Simulation summary

TASK predicts that the copper interstitial (Cu_i) in the vicinity of the Si(001)–SiO2 interface (structural model 2) (2.7 Å into the Si from interface 1, bonded to 1 O + 6 Si at charge +1, bonded to 1 O + 1 Si at charge -1) (remark: one site in one model; a metastable level in HSE06; includes a wider rearrangement of the stack; its depth differs with its charge) has a 0/-1 trap level above the silicon valence band edge of 0.65 eV. HSE06 gives interstitial O near the interfaces of Hf0.5Zr0.5O2 over SiO2 on Si(001) (0.3 Å into the amorphous Hf0.5Zr0.5O2 from interface 2, the first interface of SiO2 with Hf0.5Zr0.5O2, bonded to 1 Hf + 1 O + 1 Zr at charge 0, bonded to 1 Si + 1 Zr at charge -2) (remark: one site in one model; one charge is only metastable; the defect moves or rebonds away from this site; this method missed its lab check) a 0/-2 trap level above the silicon valence band edge of -0.90 eV, a separation of the Si conduction-band bottom from the 0/-2 charge-state transition level, E_CBM − ε of 2.02 eV, an ε(0/-2) − E_VBM, a-SiO2 of 2.58 eV, a conduction band minimum of amorphous SiO2 minus the (0/-2) charge transition level of 4.89 eV, an ε(0/-2) − E_VBM, a-Hf0.5Zr0.5O2 of 2.21 eV and a conduction band minimum of amorphous Hf0.5Zr0.5O2 minus the (0/-2) charge transition level of 3.10 eV. TASK gives interstitial hydrogen near the HfO2/Si(001) heterointerface (0.2 Å into the Si from interface 1, the upper (001) face of Si against HfO2, bonded to 1 O at charge +1, bonded to 2 Hf at charge -1) (remark: one site in one model; one charge is only metastable; its depth differs with its charge; the same calculation in HSE06 missed its lab check) a +1/-1 trap level above the silicon valence band edge of 1.16 eV. TASK predicts that interstitial H near the interface of ZrO2/SiO2 on Si(001) (0.7 Å into the amorphous SiO2 from interface 1, the upper (001) face of Si against SiO2, bonded to 2 Si at charge +1, bonded to 1 Zr at charge -1) (remark: one site in one model; one charge is only metastable; its rebonding leaves an atom further out short of a bond; its depth differs with its charge; the same calculation in HSE06 missed its lab check) has a 0/-1 trap level above the silicon valence band edge of -1.33 eV. TASK predicts that a silicon vacancy (V_Si) in the vicinity of the Si(001)-Al2O3 interface (1.8 Å into the Si from interface 2, the lower (001) face of Si against Al2O3, at a site bonded to 4 Si) (remark: one site in one model; a nearby site is lower; a lower state of another sort isn't counted; includes a wider rearrangement of the stack; the carrier is trapped on other atoms nearby; the same calculation in HSE06 missed its lab check) has a -1/-2 trap level above the silicon valence band edge of 0.95 eV.